Calculated properties

According to SCAN, NaCu₂VS₄ [P4̄2m] has a V/N of 24.2 A^3/atom.
At the PET-OMat-S (machine-learned potential) level, TiNi₄Cu₅ [P4/mmm] (remark: without LO-TO splitting) shows a highest phonon wavenumber at q = 0 (without LO–TO splitting) of 262 cm⁻¹.